We ran DFT (PBEsol) on the (112̄0) face of ordered InP₀.₅As₀.₅ (R3̄m) (film thickness 5.9 Å) and found that its mean distance to the closest neighbouring atom is 2.706 Å, its distance between the top and bottom atomic planes of the slab is 3.885 Å and its minimum atomic pair distance r_min is 2.675 Å.

We ran PET-MAD-S 1.6 (machine-learned potential) on the (001) face of tetragonal scheelite BiVO₄ (film thickness 8.7 Å) and found that its surface energy σ is 0.48 J/m^2.

We ran r2SCAN meta-GGA on the (11-20) surface of breithauptite (NiSb) (P63/mmc) (3.9 Å film) and found that its near-Fermi-level density of states (DOS, window half-width ≈ 0.4 eV) is 0.502 states/eV per atom.

When the (101) face of strontium cobalt arsenide (SrCo₂As₂) (I4/mmm) (film thickness 11.1 Å) is calculated with DFT (PBEsol), the work function Φ is 4.31 eV.

We ran Stillinger-Weber (force field) on ordered Cd₀.₂Zn₀.₈S₀.₆Se₀.₄ (Cm) and found that its average volume per atom is 22.0 A^3/atom.

When the neutral Cuᵢ defect in tin fluoride (SnF₂) (P2₁2₁2₁) (24-atom supercell, Sn-rich conditions) is calculated with DFT-LDA, the formation energy E_f is 2.48 eV.

When a free-standing 2D crystal of ordered Zr₀.₅Ti₀.₅Te₁.₅Se₀.₅ is calculated with HSE03 (remark: doubtful: the k-points may have missed a band edge, or a crossing of bands), the electron affinity (EA) is 4.85 eV.

When the (11-20) surface of Ge5Si2C (P3m1) (3.8 Å film) is calculated with DFT-LDA, the electron affinity (EA) is 4.38 eV.

We ran DFT (PBEsol) on intermetallic TlZn (Amm2) and found that its average volume per atom is 22.5 A^3/atom.

When Si substituting for As in Rb3As (P63/mmc) (1 in 6) is calculated with DFT (PBEsol) (remark: doubtful: it includes the strain energy of another functional's geometry), the energy of substitution is 2.46 eV.

When the Au(Pt) defect in potassium platinum carbide (K₂PtC₂) (P3̄m1) (doped with 16.7% gold and biaxially strained by +2% in the (0001) plane) is calculated with DFT (PBE), the computed HOMO-LUMO gap is 0.000 eV.

We ran DFT (PBEsol) on the Ge(P) defect in BaPS₃ (P2₁/c) (12.5% Ge substitution) and found that its a-axis length is 6.664 Å, its b lattice parameter is 7.699 Å, its cell length c is 11.81 Å, its mean distance between the dopant and its 4 nearest neighbours is 2.251 Å and its change in average atomic volume is 0.944 %.

When lanthanum yttrium tantalum oxide (LaYTa₂O₈) (P2) is calculated with DFT (PBE), the E_f is -3.26 eV per atom.

We ran PBEsol+D3 on CsKAgSbCl₆ (F4̄3m) and found that its transverse elastic wave velocity in the polycrystal is 2.026 km/s and its elastic-constant Debye temperature T_D is 222.5 K.

We ran RPBE on a (010) film of HfTiSi2 (about 10 Å thick (on the ordered crystal's own axes)) and found that its work function Φ is 3.55 eV.

We ran rev-vdW-DF2 on the neutral Wᵢ defect in ordered W₀.₅Mo₀.₅S₀.₅Te₁.₅ (P3m1) (calculated in a cell of 24 atoms) and found that its maximum displacement of a host atom from its unrelaxed position is 1.017 Å.